First-principles data

| Crystal | Symmetry | Case | Theory | Remark | Volume [A^3/atom] |
|---|---|---|---|---|---|
| PtCs2I3F3 | Fmm2 | - | GGA-PBEsol | - | 33 |
| AgIn | Pm | -0.8% biaxial strain in the (001) plane | GGA-PBEsol | doubtful: the cells may differ in a second way, such as a distortion that only some of them made, so their differences needn't come from the stated change | 20 |